First-principles data

| crystal | symmetry | case | functional | remark | result |
|---|---|---|---|---|---|
| cubic UNi₂Sn intermetallic | Fm3̄m | (110)-oriented surface, film 9.0 angstroms in thickness | LDA | - | density of states within about 0.2 eV of the Fermi level 1.967 states/eV per atom; spin polarisation near the Fermi level 57.39 %; largest spin moment on one atom 1.741 μB |
| HfZrMoZn | F-43m | (110) surface, 9.3 Å film | r2SCAN | - | density of states within about 0.2 eV of the Fermi level 0.850 states/eV per atom |
| monoclinic BaAu₄As₂ (barium gold arsenide) | C2/m | (100)-oriented surface, film 12.0 angstroms in thickness | AM05 | - | density of states within about 0.2 eV of the Fermi level 0.193 states/eV per atom |
| Hf3Pd5 | P4/mmm | - | r2SCAN | - | density of states within about 0.2 eV of the Fermi level 0.468 states/eV per atom |
| tetragonal Ta₅W₄Pt intermetallic | P4/mmm | - | r2SCAN+SOC | - | density of states within about 0.2 eV of the Fermi level 0.634 states/eV per atom |
| orthorhombic TaRu₃Co₂Al₄ intermetallic | Amm2 | (010)-oriented surface, film 8.4 angstroms in thickness | PBEsol | - | density of states within about 0.2 eV of the Fermi level 0.669 states/eV per atom; spin polarisation near the Fermi level -1.77 %; largest spin moment on one atom 0.301 μB |
| Zr2PtGe | P21/m | (010) surface, 5.9 Å film | PBEsol | - | density of states within about 0.2 eV of the Fermi level 0.948 states/eV per atom |
| tetragonal Mg₃AuZn₂ intermetallic | P4/mmm | (110)-oriented surface, film 9.3 angstroms in thickness | HSE06 | doubtful | density of states within about 0.2 eV of the Fermi level 0.304 states/eV per atom |
| monoclinic Mg₃ZnAl intermetallic | C2/m | - | PBEsol | - | density of states within about 0.2 eV of the Fermi level 0.328 states/eV per atom |
| MgAg2In | Fm-3m | (110) surface, 9.4 Å film | r2SCAN | - | density of states within about 0.2 eV of the Fermi level 0.271 states/eV per atom |
| monoclinic MnCoPt₂Ni₂ intermetallic | P2/m | (001)-oriented surface, film 6.3 angstroms in thickness | LDA | - | density of states within about 0.2 eV of the Fermi level 1.184 states/eV per atom; spin polarisation near the Fermi level -11.89 %; largest spin moment on one atom 3.300 μB |
| tetragonal Ba₂MnO₄ (barium manganese oxide) | I4/mmm | (001)-oriented surface, film 13.1 angstroms in thickness | PBEsol | not the ground state | density of states within about 0.2 eV of the Fermi level 0.177 states/eV per atom; spin polarisation near the Fermi level 99.70 %; largest spin moment on one atom 2.460 μB |
| Ni3CuAl2 | P4/mmm | (110) surface, 6.1 Å film | LDA | - | density of states within about 0.2 eV of the Fermi level 0.461 states/eV per atom |
| trigonal Rh₂Ni intermetallic | P3̄m1 | (101̄0)-oriented surface, film 6.8 angstroms in thickness | HSE06 | - | density of states within about 0.2 eV of the Fermi level 0.550 states/eV per atom; spin polarisation near the Fermi level -25.62 %; largest spin moment on one atom 1.155 μB |
| CaLaCuGa intermetallic | - | thin (110)-oriented layer, roughly 10 Å in thickness, outermost Ca sites occupied by Mg | PBEsol | - | density of states within about 0.2 eV of the Fermi level 0.646 states/eV per atom |
| tetragonal La₄Ag₂O (lanthanum silver oxide) | I4/mmm | - | HSE06 | - | density of states within about 0.2 eV of the Fermi level 0.697 states/eV per atom |